First-principles data

transition-state theory on optB88-vdW//r2SCAN+rVV10 gives tricarbonyl(trimethylenemethane)ruthenium adsorbed on (101) face of α-cristobalite (SiO2) bearing 4.9 chlorine atoms per square nanometer (surface cell area 1.63 nm²) (remark: not checked against measurements) a log10 of the rate constant of molecular desorption in s⁻¹ (150 °C) of 11.3 and a log10 of the rate constant of molecular desorption in s⁻¹ (250 °C) of 12.5.